Crystal  Case  Theory  Remark  Result
amorphous HfO2 with 6.7 OH per nm²  reaction O-H* + HfCp(NMe2)3 → O-Hf(C5H5)(NMe2)2* + HNMe2 (HfCp(NMe2)3 = (cyclopentadienyl)tris(dimethylamido)hafnium) at a full inhibitor layer of methanesulfonic acid (bound by MeSO3H + OH* → CH3SO3* + H2O; 4.2 per nm²), less one molecule per cell,, 1.19 nm² cell, gas at 10 Pa  transition-state theory on optB88-vdW//r²SCAN+rVV10  not checked against measurements; a spectator ligand has slipped on or left its metal; an unconfirmed saddle; one patch of a glass that a learned potential made; the reference layer relaxed to a lower form; with estimated vibrations  log10 of the net rate per site in s⁻¹, ignoring competing reactions (150 °C) -13.3; log10 of the net rate per site in s⁻¹, ignoring competing reactions (250 °C) -12.1; log10 of the net rate per site in s⁻¹, ignoring competing reactions (350 °C) -11.4
amorphous Si3N4 film surface with NH2 and NH site densities of 4.3 and 4.3 nm⁻², respectively  reaction [C4H7O2]* + HfCp(NMe2)3 → NMe2* + [C4H7O2]Hf(C5H5)(NMe2)2 (HfCp(NMe2)3 = (cyclopentadienyl)tris(dimethylamido)hafnium) at a full inhibitor layer of butanoic acid (bound by nPrCOOH + NH2* → C4H7O2* + NH3; 4.3 per nm²), lateral cell area 1.16 nm², under 10 Pa of gas  transition-state theory on ωB97M-V//r²SCAN+rVV10  not checked against measurements; from a constrained structure, not a true saddle; its edge-sharing tetrahedra may be unusually reactive; one patch of a glass that a learned potential made; the final products' energy is unknown; the slab has a lower form; with estimated vibrations  log10 of the net rate per site in s⁻¹, ignoring competing reactions (150 °C) -69.9; log10 of the net rate per site in s⁻¹, ignoring competing reactions (250 °C) -57.4; log10 of the net rate per site in s⁻¹, ignoring competing reactions (350 °C) -48.8
a-Al2O3 with an OH site density of 7.2 sites/nm²  reaction [C2H5S]* + Mo(CO)6 → [C2H5S]Mo(CO)5* + CO at a full inhibitor layer of ethanethiol (bound by EtSH + OH* → C2H5S* + H2O; 4.5 per nm²), lateral cell area 1.11 nm², under 10 Pa of gas  transition-state theory on r²SCAN+rVV10  not checked against measurements; one patch of a glass that a learned potential made; the slab has a lower form; with estimated vibrations  log10 of the net rate per site in s⁻¹, ignoring competing reactions (150 °C) -9.3; log10 of the net rate per site in s⁻¹, ignoring competing reactions (250 °C) -7.4; log10 of the net rate per site in s⁻¹, ignoring competing reactions (350 °C) -6.2
a-SiO2 with an OH site density of 4.1 sites/nm²  reaction O-H* + Ru(PhEt)(Et-chd) → O-Ru(PhEt)(Et-chd·H)* (Ru(PhEt)(Et-chd) = (1-ethyl-1,4-cyclohexadiene)(ethylbenzene)ruthenium) at a full inhibitor layer of trimethoxy(propyl)silane (bound by Si(nPr)(OMe)3 + H* → SiC5H13O2* + CH4O; 2.8 per nm²), less one molecule per cell,, lateral cell area 1.45 nm², under 10 Pa of gas  transition-state theory on rev-vdW-DF2//r²SCAN+rVV10  not checked against measurements; from a constrained structure, not a true saddle; one patch of a glass that a learned potential made; the product can fall back, so it assumes a further step that takes 1 s; the slab has a lower form; with estimated vibrations  log10 of the net rate per site in s⁻¹, ignoring competing reactions (150 °C) -20.8; log10 of the net rate per site in s⁻¹, ignoring competing reactions (250 °C) -19.7; log10 of the net rate per site in s⁻¹, ignoring competing reactions (350 °C) -19.2
W(110) (clean surface)  reaction AlMe2(OiPr) → AlMe(OiPr)* + Me* (AlMe2(OiPr) = isopropoxodimethylaluminium) at a full inhibitor layer of bis(dimethylamino)dimethylsilane (bound by SiMe2(NMe2)2 → SiC4H12N* + C2H6N*; 1.3 per nm²), lateral cell area 1.48 nm², under 10 Pa of gas  transition-state theory on optB88-vdW//r²SCAN+rVV10  not checked against measurements; from a constrained structure, not a true saddle; other bonds change too; the inhibitors move aside, over an unknown barrier; the top may be a constrained point on the way into the layer; with estimated vibrations  log10 of the net rate per site in s⁻¹, ignoring competing reactions (150 °C) -16.4; log10 of the net rate per site in s⁻¹, ignoring competing reactions (250 °C) -13.8; log10 of the net rate per site in s⁻¹, ignoring competing reactions (350 °C) -11.9
a-TiO2 with an OH site density of 4.1 sites/nm²  reaction O-H* + Hf(NMe2)4 → O-Hf(NMe2)3* + HNMe2 (Hf(NMe2)4 = tetrakis(dimethylamido)hafnium) at a full inhibitor layer of butylphosphonic acid (bound by BuPO3H2 + OH* → PC4H10O3* + H2O; 3.4 per nm²), less one molecule per cell,, lateral cell area 1.46 nm², under 10 Pa of gas  transition-state theory on r²SCAN+rVV10  not checked against measurements; an unconfirmed saddle; one patch of a glass that a learned potential made; the reference layer relaxed to a lower form; the separated products may be too high; with estimated vibrations  log10 of the net rate per site in s⁻¹, ignoring competing reactions (150 °C) -12.4; log10 of the net rate per site in s⁻¹, ignoring competing reactions (250 °C) -10.3; log10 of the net rate per site in s⁻¹, ignoring competing reactions (350 °C) -8.9
Ru(0001) (clean surface)  reaction [C4H9S]* + Hf(MeCp)2Me(OMe) → Me* + [C4H9S]Hf(MeCp)2(OMe) (Hf(MeCp)2Me(OMe) = methoxo(methyl)bis(methylcyclopentadienyl)hafnium) at a full inhibitor layer of butanethiol (bound by BuSH → C4H9S* + ½ H2; 5.7 per nm²), lateral cell area 1.57 nm², under 10 Pa of gas  transition-state theory on rev-vdW-DF2//r²SCAN+rVV10  not checked against measurements; an inhibitor lifts off the surface, over an unknown barrier; from a constrained structure, not a true saddle; the final products' energy is unknown; with estimated vibrations  log10 of the net rate per site in s⁻¹, ignoring competing reactions (150 °C) -82.1; log10 of the net rate per site in s⁻¹, ignoring competing reactions (250 °C) -67.2; log10 of the net rate per site in s⁻¹, ignoring competing reactions (350 °C) -57.1
Cu(111) (clean surface)  reaction HfCp(NMe2)3 → Hf(C5H5)(NMe2)2* + NMe2* (HfCp(NMe2)3 = (cyclopentadienyl)tris(dimethylamido)hafnium) at a full inhibitor layer of pyrrole (bound by pyrrole → C4H4N* + ½ H2; 4.0 per nm²), lateral cell area 1.48 nm², under 10 Pa of gas  transition-state theory on r²SCAN+rVV10  not checked against measurements; a product has no bond to the surface, and might desorb; an unconfirmed saddle; the inhibitors move aside, over an unknown barrier; the product can fall back, so it assumes a further step that takes 1 s; with estimated vibrations  log10 of the net rate per site in s⁻¹, ignoring competing reactions (150 °C) -13.4; log10 of the net rate per site in s⁻¹, ignoring competing reactions (250 °C) -11.9; log10 of the net rate per site in s⁻¹, ignoring competing reactions (350 °C) -11.7
Si(100)-(2×1) with H-Si-Si-H surface dimers (one H per dimer atom)  reaction Si-H* + Ru(tmm)(CO)3 → Si-Ru(CO)3(tmm·H)* (Ru(tmm)(CO)3 = tricarbonyl(trimethylenemethane)ruthenium) at a full inhibitor layer of butylphosphonic acid (bound by BuPO3H2 + H* → PC4H10O3* + H2; 5.1 per nm²), lateral cell area 1.18 nm², under 10 Pa of gas  transition-state theory on rev-vdW-DF2//r²SCAN+rVV10  not checked against measurements; a surface atom is drawn up, over an unknown barrier; from a constrained structure, not a true saddle; its electronic state is in doubt; other bonds change too; the final products' energy is unknown; with estimated vibrations  log10 of the net rate per site in s⁻¹, ignoring competing reactions (150 °C) -63.8; log10 of the net rate per site in s⁻¹, ignoring competing reactions (250 °C) -51.5; log10 of the net rate per site in s⁻¹, ignoring competing reactions (350 °C) -43.1
amorphous MoO3 with 4.1 OH/nm² (model of the native oxide on Mo)  reaction O-H* + HfCp(OMe)3 → O-Hf(C5H5)(OMe)2* + MeOH (HfCp(OMe)3 = (cyclopentadienyl)trimethoxohafnium), lateral cell area 1.46 nm², under 10 Pa of gas  transition-state theory on HSE06-D3(BJ)//r²SCAN+rVV10  r2SCAN+rVV10 missed its lab check on sticking probabilities; an upper limit; from a constrained structure, not a true saddle; includes a rearrangement of the surface; one patch of a glass that a learned potential made; with estimated vibrations  log10 of the net rate per site in s⁻¹, ignoring competing reactions (150 °C) 4.1; log10 of the net rate per site in s⁻¹, ignoring competing reactions (250 °C) 3.0; log10 of the net rate per site in s⁻¹, ignoring competing reactions (350 °C) 1.7; log10 of the net rate per site in s⁻¹, ignoring competing reactions (450 °C) 0.8
amorphous Ta2O5 with 4.7 OH per nm²  reaction [C2H3O2]H* + HfCl4 → [C2H3O2]HfCl3* + HCl at a full inhibitor layer of acetic acid (bound by AcOH + OH* → C2H3O2* + H2O; 3.9 per nm²), 1.27 nm² cell, gas at 10 Pa  transition-state theory on optB88-vdW//r²SCAN+rVV10  not checked against measurements; an unconfirmed saddle; one patch of a glass that a learned potential made; the slab has a lower form; with estimated vibrations  log10 of the net rate per site in s⁻¹, ignoring competing reactions (150 °C) -2.6; log10 of the net rate per site in s⁻¹, ignoring competing reactions (250 °C) 0.4; log10 of the net rate per site in s⁻¹, ignoring competing reactions (350 °C) 2.4
NiSi(010) (bare, space group Pnma, shortest axis b)  reaction H2 → H* + H*, lateral cell area 1.13 nm², under 10 Pa of gas  transition-state theory on r²SCAN+rVV10  this method missed its lab check on barriers; assumes that the H is carried off; the slab has a lower form  log10 of the net rate per site in s⁻¹, ignoring competing reactions (150 °C) 1.7; log10 of the net rate per site in s⁻¹, ignoring competing reactions (250 °C) 1.9; log10 of the net rate per site in s⁻¹, ignoring competing reactions (350 °C) 2.1; log10 of the net rate per site in s⁻¹, ignoring competing reactions (450 °C) 2.2
clean (100) surface of TiN  reaction PhSH → SPh* + H* (by S-H scission, with the H going to the surface's N; PhSH = benzenethiol), lateral cell area 1.16 nm², under 10 Pa of gas  transition-state theory on optB88-vdW//r²SCAN+rVV10  r2SCAN+rVV10 missed its lab check on sticking probabilities; the product can fall back, so it assumes a further step that takes 1 s  log10 of the net rate per site in s⁻¹, ignoring competing reactions (150 °C) 1.0; log10 of the net rate per site in s⁻¹, ignoring competing reactions (250 °C) -1.6; log10 of the net rate per site in s⁻¹, ignoring competing reactions (350 °C) -3.6; log10 of the net rate per site in s⁻¹, ignoring competing reactions (450 °C) -5.0
amorphous InGaZnO4 with 6.9 OH per nm²  reaction O-H* + HfCl4 → O-HfCl3* + HCl, 1.16 nm² cell, gas at 10 Pa  transition-state theory on HSE06-D3(BJ)//r²SCAN+rVV10  r2SCAN+rVV10 missed its lab check on sticking probabilities; includes a rearrangement of the surface; one patch of a glass that a learned potential made; the adsorbed molecule has a nearly broken bond; the slab has a lower form  log10 of the net rate per site in s⁻¹, ignoring competing reactions (150 °C) -5.0; log10 of the net rate per site in s⁻¹, ignoring competing reactions (250 °C) -1.2; log10 of the net rate per site in s⁻¹, ignoring competing reactions (350 °C) 1.1; log10 of the net rate per site in s⁻¹, ignoring competing reactions (450 °C) 2.7
bare Ge(100), with buckled dimers (p(2×2))  reaction Ge2H6 → GeH3* + GeH3*, 1.28 nm² cell, gas at 10 Pa  transition-state theory on optB88-vdW//r²SCAN+rVV10  r2SCAN+rVV10 missed its lab check on sticking probabilities; a lower path may exist; other bonds change too; the product can fall back, so it assumes a further step that takes 1 s; with estimated vibrations  log10 of the net rate per site in s⁻¹, ignoring competing reactions (150 °C) -6.4; log10 of the net rate per site in s⁻¹, ignoring competing reactions (250 °C) -7.3; log10 of the net rate per site in s⁻¹, ignoring competing reactions (350 °C) -7.9; log10 of the net rate per site in s⁻¹, ignoring competing reactions (450 °C) -8.3
Ir(111) (clean surface)  reaction SiMe3(NMe2) → C5H14NSi* + H* (by C-H scission; SiMe3(NMe2) = (dimethylamino)trimethylsilane), lateral cell area 1.02 nm², under 10 Pa of gas  transition-state theory on optB88-vdW//r²SCAN+rVV10  r2SCAN+rVV10 missed its lab check on sticking probabilities; assumes that the H is carried off  log10 of the net rate per site in s⁻¹, ignoring competing reactions (150 °C) 4.1; log10 of the net rate per site in s⁻¹, ignoring competing reactions (250 °C) 2.9; log10 of the net rate per site in s⁻¹, ignoring competing reactions (350 °C) 2.0; log10 of the net rate per site in s⁻¹, ignoring competing reactions (450 °C) 1.4